crystal & case & functional & remark & result \\
\hline
m-ZrO$_2$ (110) slab in vacuum (P21/c, 8 cation layers) & exchange of one O for 2 F on both faces, 3 per face per 39 Å² cell & r²SCAN+rVV10 & not checked against measurements & spacing between cation layers 1 and 2 (counted from the surface, mean of both faces) 1.607 Å; spacing between cation layers 2 and 3 (counted from the surface, mean of both faces) 2.117 Å; spacing between cation layers 3 and 4 (counted from the surface, mean of both faces) 1.529 Å; spacing between cation layers 4 and 5 (counted from the surface, mean of both faces) 2.117 Å \\
free-standing (001) slab of polar orthorhombic (Pca21) Hf$_{0.5}$Zr$_{0.5}$O$_2$ with 6 cation layers & polar axis c, Hf and Zr in alternate planes, at -3% biaxial strain, bare, faces named by its polarization as cut & r²SCAN+rVV10 & not checked against measurements; the film left that phase as it relaxed, and what it became depends on the search & spacing between cation layers 1 and 2 (counted from the polarization's positive face) 2.664 Å; spacing between cation layers 2 and 3 (counted from the polarization's positive face) 2.635 Å; spacing between cation layers 3 and 4 (counted from the polarization's positive face) 2.626 Å; spacing between cation layers 4 and 5 (counted from the polarization's positive face) 2.635 Å; spacing between cation layers 5 and 6 (counted from the polarization's positive face) 2.664 Å \\